Computed values

We ran r2SCAN on orthorhombic Mg6GaGe2 in Immm and found that its magnetic moment per atom is 0.00 Bohr magnetons per atom.
When monoclinic SiC4N4H10 in P21 is calculated with r2SCAN, the magnetic moment per atom is 0.00 Bohr magnetons per atom.
We ran r2SCAN on huntite-type NdAl3(BO3)4 (remark: 4f moments left out) and found that its magnetic moment per atom is 0.00 Bohr magnetons per atom.
We ran HSE06 on monoclinic Na2MgGeO4 in Pc and found that its magnetic moment per atom is 0.00 Bohr magnetons per atom.
We ran r2SCAN on LaAu in Cmcm and found that its magnetic moment per atom is 0.00 Bohr magnetons per atom.
When orthorhombic WMoB in Fmmm is calculated with PBEsol, the magnetic moment per atom is 0.00 Bohr magnetons per atom.
We ran HSE06+D3 on trigonal NaC6O3N3H15Br in P31c and found that its magnetic moment per atom is 0.00 Bohr magnetons per atom.
When rhombohedral Pu2Cu17 in R-3m is calculated with r2SCAN (remark: the magnetic order is undecided), the magnetic moment per atom is 0.59 Bohr magnetons per atom.
When K2NiF4-type Sr2CoO4 is calculated with r2SCAN, the magnetic moment per atom is 0.31 Bohr magnetons per atom.
We ran r2SCAN on tetragonal ordered Li3Ta0.5Nb0.5Te4 in P-4m2 and found that its magnetic moment per atom is 0.00 Bohr magnetons per atom.
When NdB6 in Pm-3m is calculated with r2SCAN (remark: 4f moments left out), the magnetic moment per atom is 0.00 Bohr magnetons per atom.
We ran r2SCAN on tetragonal ordered Mg0.25Cd0.25Zn0.5Te in I-4 and found that its magnetic moment per atom is 0.00 Bohr magnetons per atom.
When triclinic Na3LiWO5 in P-1 is calculated with r2SCAN, the magnetic moment per atom is 0.00 Bohr magnetons per atom.
We ran r2SCAN+rVV10 on SrY2Si3O10 in P-1 and found that its magnetic moment per atom is 0.00 Bohr magnetons per atom.
When rhombohedral NiGeF6 in R-3 is calculated with r2SCAN, the magnetic moment per atom is 0.00 Bohr magnetons per atom.
We ran r2SCAN on ScZr4N5 in C2/m and found that its magnetic moment per atom is 0.00 Bohr magnetons per atom.
We ran r2SCAN+rVV10 on tetragonal CdSnSb2 in I-42d and found that its magnetic moment per atom is 0.00 Bohr magnetons per atom.
We ran r2SCAN on Sr2ZnAsN in P21/m and found that its magnetic moment per atom is 0.00 Bohr magnetons per atom.
We ran r2SCAN+rVV10 on zinc-blende BePo and found that its magnetic moment per atom is 0.00 Bohr magnetons per atom.
We ran r2SCAN on orthorhombic Nb3BeC in Cmcm and found that its magnetic moment per atom is 0.00 Bohr magnetons per atom.
When monoclinic La3Bi2Te in C2/m is calculated with r2SCAN, the magnetic moment per atom is 0.00 Bohr magnetons per atom.
We ran HSE06 on Au4Mo5O17 in P-1 and found that its magnetic moment per atom is 0.00 Bohr magnetons per atom.
When cubic Sc3ZnN in Pm-3m is calculated with r2SCAN, the magnetic moment per atom is 0.00 Bohr magnetons per atom.
When orthorhombic BaPdIn3 in Cmcm is calculated with r2SCAN+rVV10, the magnetic moment per atom is 0.00 Bohr magnetons per atom.
We ran r2SCAN+rVV10 on magnesite (MgCO3) in R-3c and found that its magnetic moment per atom is 0.00 Bohr magnetons per atom.
We ran r2SCAN on triclinic Na2Se2O7 in P-1 and found that its magnetic moment per atom is 0.00 Bohr magnetons per atom.
We ran r2SCAN on tetragonal Sc2OsAl in P4/mmm and found that its magnetic moment per atom is 0.00 Bohr magnetons per atom.
When monoclinic Ba8In2Ga in C2/m is calculated with r2SCAN, the magnetic moment per atom is 0.10 Bohr magnetons per atom.
We ran r2SCAN on trigonal Y3SnSe2 in P-3m1 and found that its magnetic moment per atom is 0.00 Bohr magnetons per atom.
When triclinic Mg8V5O16 in P1 is calculated with r2SCAN, the magnetic moment per atom is 0.03 Bohr magnetons per atom.
We ran r2SCAN on orthorhombic LuPdGa2 in Cmcm and found that its magnetic moment per atom is 0.00 Bohr magnetons per atom.
When PrVGe3 in P63/mmc is calculated with r2SCAN (remark: 4f moments left out), the magnetic moment per atom is 0.00 Bohr magnetons per atom.